First-principles data

tetragonal ZrTa2Nb3 [P4/mmm]
functional: r2SCAN meta-GGA
lattice parameter a: 3.335 angstrom
c: 10.15 angstrom
ρ: 10.76 g/cm3
average nearest-neighbor distance ⟨d_NN⟩: 2.863 angstrom
smallest interatomic separation: 2.822 angstrom

orthorhombic Pd2Ge3 [Pnma]
functional: HSE06 hybrid DFT
enthalpy of formation: -0.4 eV atom⁻¹

rhombohedral Y8CTe4Se3 [R-3m], neutral point defect V_Y (13-fold site), 32-atom cell
functional: r2SCAN meta-GGA
maximum change in position of a host atom: 0.329 angstrom

stannite Cu2ZnSiTe4, point defect Bi_Zn, 1 in 4
functional: DFT (PBEsol)
calculated electronic gap between occupied and empty levels: 0.000 eV

Zr6PtPd [Pm-3], neutral Zr-on-Pt antisite, 32-atom cell, from the pure elements
functional: r2SCAN+SOC
ΔE_f: 3.3 eV

tetragonal CuZr2Sb3 [P-4m2], point defect Ge_Sb (8-fold site), 1 in 12
functional: DFT-LDA
substitution energy: 0.7 eV

tetragonal Sc5MnCu4 [P4/mmm], (110) surface plane, 9.0 Å film
functional: DFT (PBEsol)
work function Φ: 3.6 eV

tetragonal ScRh2Pt [P4/mmm]
functional: HSE06 hybrid DFT
enthalpy of formation: -0.9 eV atom⁻¹

orthorhombic Ta3B4 [Immm], point defect In_Ta (7-fold site), 6.67% In
functional: mBEEF
near-Fermi-level density of states (DOS, window half-width ≈ 0.4 eV): 0.243 states/eV per atom

triclinic Ni2Sn2Sb [P-1], point defect As_Sb, 1 in 6
functional: r2SCAN meta-GGA
near-Fermi-level density of states (DOS, window half-width ≈ 0.4 eV): 0.440 states/eV per atom

trigonal discandium trisulfide [P-3m1], two-dimensional crystal, 2 layers
functional: DFT-LDA
conduction band minimum below the vacuum level: 5.3 eV

tetragonal MgZr [P4/nmm]
functional: EAM (force field)
average volume per atom: 22 Å³ per atom

NiSnSb [Pmn21], (110) surface, 8.7 Å film
functional: DFT-LDA
work function Φ: 4.7 eV

monoclinic TaNi4Ga [C2/m], (010) surface plane, 11.7 Å film
functional: MACE-MPA-0 (machine-learned potential)
surface energy σ: 2.3 J/m^2

orthorhombic Nb2WRuO8 [Cmmm]
functional: HSE06 hybrid DFT
remark: doubtful: it includes the strain energy of another functional's geometry
enthalpy of formation: -2.1 eV atom⁻¹

trigonal In5AlN5As [P3m1], neutral point defect In_i, 36-atom cell, from the pure elements
functional: r2SCAN-L
remark: doubtful: it includes the strain energy of another functional's geometry
ΔE_f: 1.3 eV

GeSiS3 [P21/c], sheet, 2 layers
functional: HISS
conduction band minimum below the vacuum level: 3.3 eV

kesterite-type CZGeS
functional: mBEEF
median of the energy distribution of optical transitions: 5.279 eV

orthorhombic Ag2GeS3 [Imm2], (100) surface plane, 7.6 Å film
functional: HSE06 hybrid DFT
average nearest-neighbor distance ⟨d_NN⟩: 2.275 angstrom
film thickness measured between the outermost atomic centers: 6.482 angstrom
smallest interatomic separation: 2.119 angstrom

tetragonal Ca2RuIr3Si4 [P-4m2], neutral point defect V_Ru, 40-atom cell, from the pure elements
functional: r2SCAN meta-GGA
ΔE_f: 1.8 eV

tetragonal IrCoGe4 [P4/mmm], (101) surface plane, 6.6 Å film
functional: r2SCAN+rVV10
calculated bandgap: 0.0 eV

W4S7Te [Pm]
functional: rVV10
calculated largest E_g near the Fermi energy: 0.785 eV
calculated electronic gap between occupied and empty levels: 0.785 eV

monoclinic In2NP [Cm], neutral point defect V_In (site 5 of 6), 36-atom cell, from the pure elements
functional: mBEEF
remark: doubtful: it includes the strain energy of another functional's geometry
ΔE_f: 4.6 eV

cubic Hf2MoPd [Fm-3m], (110) surface plane, 11.5 Å film
functional: mTASK
near-Fermi-level density of states (DOS, window half-width ≈ 0.2 eV): 0.627 states/eV per atom